formula, case, functional, remark, result
gaseous HfFCl2⁺, "singlet, cation of: dichlorofluorohafnium", ωB97X-D3(BJ), -, Hirshfeld charge on the Hf atom 1.23 e; Hirshfeld charge on the F atom -0.18 e; Hirshfeld charge on each Cl atom -0.02 e
gaseous HfCpCl⁻, "doublet, anion of: chloro(cyclopentadienyl)hafnium", ωB97X-D3(BJ), -, Hirshfeld charge on the Hf atom -0.09 e; Hirshfeld charge on the cyclopentadienyl ligand -0.52 e; Hirshfeld charge on the Cl atom -0.39 e; Hirshfeld spin population on the Hf atom 0.79; Hirshfeld spin population on the cyclopentadienyl ligand 0.21; Hirshfeld spin population on the Cl atom 0.00
gaseous HfH(NMe2)⁺, "doublet, cation of: (dimethylamido)hydridohafnium", ωB97X-D3(BJ), -, Hirshfeld charge on the Hf atom 1.00 e; Hirshfeld charge on the lone H on the central Hf -0.12 e; Hirshfeld charge on the dimethylamido ligand 0.13 e; Hirshfeld spin population on the Hf atom 0.96; Hirshfeld spin population on the lone H on the central Hf 0.02; Hirshfeld spin population on the dimethylamido ligand 0.03
gaseous HfCl2Br⁻, "singlet, anion of: bromodichlorohafnium", ωB97X-D3(BJ), -, Hirshfeld charge on the Hf atom -0.04 e; Hirshfeld charge on each Cl atom -0.32 e; Hirshfeld charge on the Br atom -0.33 e
gaseous HfCp(NH2)2⁺, "singlet, cation of: diamido(cyclopentadienyl)hafnium", ωB97X-D3(BJ), -, Hirshfeld charge on the Hf atom 0.93 e; Hirshfeld charge on the cyclopentadienyl ligand 0.23 e; Hirshfeld charge on each amido ligand -0.08 e
gaseous Hf(NMe2)⁺, "singlet, cation of: (dimethylamido)hafnium", ωB97X-D3(BJ), -, Hirshfeld charge on the Hf atom 0.87 e; Hirshfeld charge on the dimethylamido ligand 0.13 e
gaseous HfCp(NMe2)2⁺, "singlet, cation of: (cyclopentadienyl)bis(dimethylamido)hafnium", ωB97X-D3(BJ), -, Hirshfeld charge on the Hf atom 0.81 e; Hirshfeld charge on the cyclopentadienyl ligand 0.17 e; least positive Hirshfeld charge on one dimethylamido ligand -0.03 e; most positive Hirshfeld charge on one dimethylamido ligand 0.05 e
gaseous HfI3, name: hafnium triiodide, ωB97X-D3(BJ), -, Hirshfeld charge on the Hf atom 0.37 e; Hirshfeld charge on each I atom -0.12 e; Hirshfeld spin population on the Hf atom 0.94; Hirshfeld spin population on each I atom 0.02
gaseous Hf(NEt2)4, name: tetrakis(diethylamido)hafnium, ωB97X-D3(BJ), -, Hirshfeld charge on the Hf atom 0.66 e; least positive Hirshfeld charge on one diethylamido ligand -0.17 e; most positive Hirshfeld charge on one diethylamido ligand -0.16 e
gaseous HfCl3(OH)⁻, "doublet, anion of: trichloro(hydroxo)hafnium", ωB97X-D3(BJ), -, Hirshfeld charge on the Hf atom 0.37 e; least positive Hirshfeld charge on one Cl atom -0.37 e; most positive Hirshfeld charge on one Cl atom -0.35 e; Hirshfeld charge on the hydroxo ligand -0.28 e; Hirshfeld spin population on the Hf atom 0.87; lowest Hirshfeld spin population on one Cl atom 0.03
gaseous HfFCl3⁺, "doublet, cation of: trichlorofluorohafnium", ωB97X-D3(BJ), -, Hirshfeld charge on the Hf atom 0.99 e; Hirshfeld charge on the F atom -0.19 e; least positive Hirshfeld charge on one Cl atom -0.05 e; most positive Hirshfeld charge on one Cl atom 0.13 e; Hirshfeld spin population on the Hf atom 0.00; Hirshfeld spin population on the F atom 0.00
gaseous Hf(NH2)(NMe2)⁻, "doublet, anion of: amido(dimethylamido)hafnium", ωB97X-D3(BJ), more diffuse functions might bind the anion more, Hirshfeld charge on the Hf atom -0.25 e; Hirshfeld charge on the amido ligand -0.34 e; Hirshfeld charge on the dimethylamido ligand -0.41 e; Hirshfeld spin population on the Hf atom 0.97; Hirshfeld spin population on the amido ligand 0.00; Hirshfeld spin population on the dimethylamido ligand 0.02
gaseous HfF4(NCMe), name: (acetonitrile)tetrafluorohafnium, ωB97X-D3(BJ), -, Hirshfeld charge on the Hf atom 0.90 e; Hirshfeld charge on each F atom -0.29 e; Hirshfeld charge on the acetonitrile ligand 0.26 e
gaseous Hf(SH)⁻, "singlet, rearranged, anion of: (sulfanyl)hafnium", ωB97X-D3(BJ), -, Hirshfeld charge on the Hf atom -0.11 e
gaseous Hf(tBu)(OMe)3, name: (tert-butyl)trimethoxohafnium, ωB97X-D3(BJ), -, Hirshfeld charge on the Hf atom 0.81 e; Hirshfeld charge on the tert-butyl ligand -0.18 e; Hirshfeld charge on each methoxo ligand -0.21 e
gaseous HfCp(OMe)3, name: (cyclopentadienyl)trimethoxohafnium, ωB97X-D3(BJ), -, Hirshfeld charge on the Hf atom 0.73 e; Hirshfeld charge on the cyclopentadienyl ligand -0.03 e; Hirshfeld charge on each methoxo ligand -0.23 e